First-principles data

HSE06 hybrid DFT run on aluminum nitride, substitutional O impurity at the N site paired with a substitutional Ca impurity at the Al site (O_N–Ca_Al), charge +1, spin 1/2, about C1 symmetry, nucleus: Al with 4 N at 1.86 to 1.91 Å, 1.91 Å from the atom with the most spin (remark: the isotropic part lacks core polarization) finished: isotropic ²⁷Al hyperfine coupling a = -28.1 MHz, axial ²⁷Al hyperfine coupling b (A∥ = a + 2b) = 0.88 MHz
HSE06 hybrid DFT run on sapphire (alumina), substitutional F impurity at the O site paired with a substitutional C impurity at the Al site (F_O–C_Al), charge +3, spin 1/2, about C1 symmetry, nucleus: Al with 6 O at 1.83 to 2.00 Å, 1.88 Å from the atom with the most spin (remark: the isotropic part lacks core polarization) finished: isotropic ²⁷Al hyperfine coupling a = -25.1 MHz, axial ²⁷Al hyperfine coupling b (A∥ = a + 2b) = 1.01 MHz